We ran PBEsol on Zr3HfO8 (space group P-4m2) (biaxial ε∥ = -3%, (001) plane) and found that its electron effective mass is 0.89 electron masses.